First-principles data

Calculations on SnZnRu4WTi [P4/mmm, No. 123] with HSE yield a V/N of 14.5 Å³ per atom. Calculations on Mo4TiN3 [P2_1/m, No. 11] with r²SCAN yield a V/N of 11.4 Å³ per atom. Calculations on Al2MgSiN4 [I-42m, No. 121] with r²SCAN yield a V/N of 10.5 Å³ per atom. Calculations on Rh3La5 [P4/ncc, No. 130] with r²SCAN yield a V/N of 27.1 Å³ per atom. Calculations on MnCoTl2O6 [R3, No. 146] with r²SCAN+U yield a V/N of 11.3 Å³ per atom. Calculations on NiPa2B10 [Pbam, No. 55] with r²SCAN yield a V/N of 9.6 Å³ per atom. With r²SCAN+U, we obtain for CoYBa2O5 [P2_1/c, No. 14] a V/N of 16.6 Å³ per atom. Calculations on MnZnSe2 [I-42d, No. 122] with r²SCAN yield a V/N of 23.8 Å³ per atom. With r²SCAN, we obtain for RbMn4O8 [C2/m] a V/N of 10.8 Å³ per atom. With r²SCAN+U, we obtain for LiCuO2 [P21/c] a V/N of 9.2 Å³ per atom. With r²SCAN, we obtain for Zn2CuCa2AsP2 [P6_3mc, No. 186] a V/N of 19.2 Å³ per atom. Calculations on Na3Li2CaNbNiAs4 [P1] with r²SCAN+rVV10 yield a V/N of 19.9 Å³ per atom. With HSE, we obtain for cesium tantalate [C2/m, No. 12] a V/N of 17.9 Å³ per atom. Calculations on ordered Ag4Br0.5Cl0.5 [Amm2, No. 38] with rev-vdW-DF2 yield a V/N of 20.2 Å³ per atom. With r²SCAN, we obtain for Ti5ScN6 [C2/m, No. 12] a V/N of 9.7 Å³ per atom. With r²SCAN+U, we obtain for Sr2OsMoO6 [P21/c] a V/N of 12.7 Å³ per atom.